DFT results

The (C(i) + C(i)) complex in 4H-SiC [P63mc] (4H polytype, charge +1, spin 1/2, about Cs symmetry, nucleus: C with 2 C at 1.32 to 1.43 Å and 2 Si at 1.81 to 2.06 Å, part of the defect, 1.32 Å from the atom with the most spin) was studied in DFT-HSE06, where its ¹³C hyperfine A-tensor eigenvalue closest to zero equals 15.3 MHz, its ¹³C hyperfine tensor eigenvalue with the second-largest absolute value equals -36.3 MHz, its ¹³C hyperfine principal value Azz (largest in magnitude) equals -42.3 MHz and its core spin-polarisation contribution to the ¹³C Fermi contact term equals -18.2 MHz. Within DFT-PBEsol, Pd(i) in m-HfO2 (in the lowest form on its migration path) (remark: not checked against measurements) is found to have a V_rel (q = +2, EF = VBM) of 10.4 Å3 and a relaxation volume ΔV_rel of the +2 charge state, Fermi energy at the conduction band edge of 13.4 Å3. A vacancy of In next to a vacancy of O in bixbyite In2O3 [Ia-3] (charge 0, spin 1/2, on the In site with 6 O at a mean 2.19 Å, about C1 symmetry, nucleus: In with 6 O at 2.09 to 2.22 Å, 2.17 Å from the atom with the most spin) was studied in r²SCAN on HSE06 geometries (remark: this charge is never the stable one), where its e²Qq/h of ¹¹⁵In equals -150 MHz and its N↑ − N↓ in the atom's Voronoi cell equals -0.009 electrons. the [010]-tilt symmetric (307) grain boundary in WSi2 (C11b structure) was studied in DFT-r2SCAN (remark: not checked against measurements), where its interfacial energy of the grain boundary equals 1.777 J m-2 and its excess volume per unit interface area equals 0.17 Å. gaseous RuOBr2 (name: dibromooxoruthenium) was studied in binary-encounter-Bethe (BEB) theory on Hartree-Fock orbitals with an ωB97M-V threshold (remark: not checked against measurements; Hartree-Fock's electronic state may differ from DFT's; a ground state's spin is unsure), where its total cross section for ionization by electron impact at 10 eV equals 0.0476 Å², its total cross section for ionization by electron impact at 12 eV equals 0.444 Å², its total cross section for ionization by electron impact at 15 eV equals 2.09 Å², its total cross section for ionization by electron impact at 20 eV equals 5.02 Å², its total cross section for ionization by electron impact at 30 eV equals 8.95 Å² and its total cross section for ionization by electron impact at 50 eV equals 12.1 Å². Within harmonic transition-state theory on rev-vdW-DF2, the surface step CCHCHC(CH)CHC* + O* → CCHCHC(C)CHC* + OH* on the (0001) face of ruthenium (remark: this method missed its lab check on barriers) is found to have a log10 of the forward reaction rate per site in s⁻¹ at unit coverages and 200 °C of -2.1, a log10 of the forward reaction rate per site in s⁻¹ at unit coverages and 300 °C of 0.6, a log10 of the forward reaction rate per site in s⁻¹ at unit coverages and 400 °C of 2.5 and a log10 of the site-normalized backward rate constant in s⁻¹ at unit coverages, 300 °C of 4.6. Within r²SCAN+rVV10, Ti(OiPr)4 adsorbed on Mo(110), with half a layer of O in threefold hollows (2×1) (coverage 0.55 per nm², intact) (remark: at best metastable, as a reacted form is lower in r2SCAN+rVV10) is found to have a shortest bond from adsorbate O to surface Mo of 2.15 Å, a shortest bond from adsorbate Ti to surface O of 2.08 Å, a maximum change in Ti–O bond length upon adsorption of 0.201 Å, a maximum change in C–O bond length upon adsorption of 0.049 Å and a maximum change in C–H bond length upon adsorption of 0.031 Å. the reaction Ti(NH2)Br2* + H* → Ti(NH2)Br* + HBr* on the N/Ti-terminated TiN(100) surface was studied in harmonic transition-state theory on rev-vdW-DF2 (remark: this method missed its lab check on barriers; the saddle is only one stage's, and another may be higher; freeing the products takes more than this barrier; DFT didn't follow the whole path; a reactant or product has no intact minimum), where its log10 of the forward reaction rate per site in s⁻¹ at unit coverages and 200 °C equals -7.6, its log10 of the forward reaction rate per site in s⁻¹ at unit coverages and 300 °C equals -4.0 and its log10 of the forward reaction rate per site in s⁻¹ at unit coverages and 400 °C equals -1.5. Within ωB97M-V//ωB97X-D3(BJ), gaseous Mo(CO)5⁻ (anion of: pentacarbonylmolybdenum) is found to have a lowest-energy spin multiplicity of 2. The reaction GaCH3(g) + H* → GaH(CH3)* (insertion in a surface bond) at a surface Ge atom next to Si on H/Si(001)-(2×1) surface (2.36 nm² cell) was studied in transition-state theory on HSE06-D3(BJ)//r²SCAN+rVV10 (remark: not checked against measurements), where its log_10 r for barrier crossing from the gas phase (r in s⁻¹ per unoccupied site, p = 1 Torr, T = 400 °C) equals 0.8, its log_10 r for barrier crossing from the gas phase (r in s⁻¹ per unoccupied site, p = 1 Torr, T = 600 °C) equals 1.4, its log_10 r for barrier crossing from the gas phase (r in s⁻¹ per unoccupied site, p = 1 Torr, T = 800 °C) equals 1.7, its log_10 r for barrier crossing from the gas phase (r in s⁻¹ per unoccupied site, p = 1 Torr, T = 1000 °C) equals 2.0, its lg(k/s⁻¹) for passage over the barrier from the adsorbed state at 400 °C equals 4.8 and its lg(k/s⁻¹) for passage over the barrier from the adsorbed state at 600 °C equals 6.5. An In atom (with a share of the trapped electrons; neighbours O at 2.12, 2.20, 2.21, 2.23 and 2.29 Å; nearest metal In at 2.81 Å; 2.09 Å from the defect) at an O vacancy (charge 0; the missing O was bonded to 3 In; nearest metals In at 1.5 Å, In at 2.1 Å, In at 2.5 Å, Zn at 2.8 Å and Zn at 3.3 Å) in non-crystalline In–Ga–Zn oxide with [In]:[Ga]:[Zn] = 4:2:3 was studied in DFT-r2SCAN (remark: a learned potential made the glass), where its increase in s-electron count within the atomic sphere relative to the same atom without the defect equals 0.06. gaseous GeBrI⁺ (doublet, cation of: bromoiodogermylene) was studied in ωB97X-D3(BJ), where its d(Ge–Br) equals 2.216 Å, its d(Ge–I) equals 2.417 Å and its angle subtended at Ge by Br and I equals 121 degrees.